Calculated properties

At the DFT-PBE level, the (100) face of ordered InP₀.₆As₀.₄ (Imm2) (6.4 Å thin film) shows an electron affinity (EA) of 4.45 eV. According to DFT-PBE, the (010) face of LiBC₅ (Amm2) (7.6 Å thin film) has an electron affinity (EA) of 4.67 eV. According to DFT-PBEsol, the (112̄0) face of In₂NP (P3m1) (3.8 Å thin film) has an electron affinity (EA) of 3.80 eV. At the DFT-HSE06 level, a sheet of ScBiSb2Se3Te3 (Pm) (1 layer) (remark: doubtful) shows an electron affinity (EA) of 4.54 eV. At the r2SCAN+rVV10 level, the (112̄0) face of NaYAsBr (R3m) (4.1 Å thin film) shows an electron affinity (EA) of 2.57 eV. According to DFT (LDA), the (010) face of ordered Mg₀.₂₅Zn₀.₇₅O (Amm2) (7.9 Å thin film) has an electron affinity (EA) of 6.03 eV. According to PW91, the (001) face of silicon (H-capped slab of thickness 10.9 Å) has an electron affinity (EA) of 3.87 eV. At the optB86b-vdW level, a sheet of BP shows an electron affinity (EA) of 4.30 eV. At the PBE+D3(BJ) level, a free-standing 2D crystal of zinc chloride (P4₂/nmc) (3 monolayers) shows an electron affinity (EA) of 3.70 eV. According to DFT-PBE, the (112̄0) face of B₂NP (R3m) (8.7 Å thin film) has an electron affinity (EA) of 4.58 eV. At the rSCAN level, the (010) face of In₃P₂Sb (Imm2) (12.9 Å thin film) shows an electron affinity (EA) of 4.12 eV. According to PBEsol+D3(BJ), the (11-20) surface of AlBN2 (R3m) (5.7 Å film) has an electron affinity (EA) of 2.66 eV.